First-principles data

| compound | system | functional | remark | result |
|---|---|---|---|---|
| amorphous Si$_3$N$_4$, surface groups: 4.3 NH$_2$/nm² + 4.3 NH/nm² | reaction N-H* + MoO2Cl2 → N-MoO2Cl* + HCl at a full inhibitor layer of 1,2-ethanedithiol (bound by ethanedithiol + NH2* → C2H5S2* + NH3; 3.4 per nm²), less one molecule per cell,, 1.16 nm² cell, gas at 10 Pa | transition-state theory on HSE06-D3(BJ)//r²SCAN+rVV10 | not checked against measurements; an unconfirmed saddle; its edge-sharing tetrahedra may be unusually reactive; one patch of a glass that a learned potential made; the reference layer relaxed to a lower form; the slab has a lower form; with estimated vibrations | log10 of the net rate per site in s⁻¹, ignoring competing reactions (250 °C) -0.7; log10 of the net rate per site in s⁻¹, ignoring competing reactions (400 °C) -0.9; log10 of the net rate per site in s⁻¹, ignoring competing reactions (550 °C) -1.0 |
| amorphous SiO2 with 4.1 OH per nm² | reaction O-H* + Hf(NMe2)4 → O-Hf(NMe2)3* + HNMe2 (Hf(NMe2)4 = tetrakis(dimethylamido)hafnium) at a full inhibitor layer of dichlorodimethylsilane (bound by SiMe2Cl2 + H* → SiC2H6Cl* + HCl; 2.8 per nm²), 1.45 nm² cell, gas at 10 Pa | transition-state theory on optB88-vdW//r²SCAN+rVV10 | not checked against measurements; from a constrained structure, not a true saddle; one patch of a glass that a learned potential made; the slab has a lower form; with estimated vibrations | log10 of the net rate per site in s⁻¹, ignoring competing reactions (150 °C) 2.9; log10 of the net rate per site in s⁻¹, ignoring competing reactions (250 °C) 1.3; log10 of the net rate per site in s⁻¹, ignoring competing reactions (350 °C) 0.3 |
| clean Ru(0001) | reaction SiH3(NiPr2) → SiH3* + NiPr2* (SiH3(NiPr2) = (diisopropylamino)silane) at a full inhibitor layer of butanethiol (bound by BuSH → C4H9S* + ½ H2; 5.7 per nm²), less one molecule per cell,, 1.57 nm² cell, gas at 10 Pa | transition-state theory on optB88-vdW//r²SCAN+rVV10 | not checked against measurements; from a constrained structure, not a true saddle; the final products' energy is unknown; the inhibitors move aside, over an unknown barrier; with estimated vibrations | log10 of the net rate per site in s⁻¹, ignoring competing reactions (150 °C) -28.7; log10 of the net rate per site in s⁻¹, ignoring competing reactions (250 °C) -23.4; log10 of the net rate per site in s⁻¹, ignoring competing reactions (350 °C) -19.8 |
| a-HfO$_2$ with an OH site density of 6.7 sites/nm² | reaction Ru(tmm)(CO)3 → Ru(tmm)(CO)2* + CO (Ru(tmm)(CO)3 = tricarbonyl(trimethylenemethane)ruthenium) at a full inhibitor layer of 3-hexyne (bound by hexyne + H* → C6H11*; 2.5 per nm²), less one molecule per cell,, 1.19 nm² cell, gas at 10 Pa | transition-state theory on rev-vdW-DF2//r²SCAN+rVV10 | not checked against measurements; one patch of a glass that a learned potential made; with estimated vibrations | log10 of the net rate per site in s⁻¹, ignoring competing reactions (150 °C) -18.3; log10 of the net rate per site in s⁻¹, ignoring competing reactions (250 °C) -14.9; log10 of the net rate per site in s⁻¹, ignoring competing reactions (350 °C) -12.6 |